Simulation summary

We ran r2SCAN meta-GGA on Pb on Si's site in 3C-SiC (space group F-43m) (neutral) and found that its Pb off-site displacement Δr is 0.00 angstrom.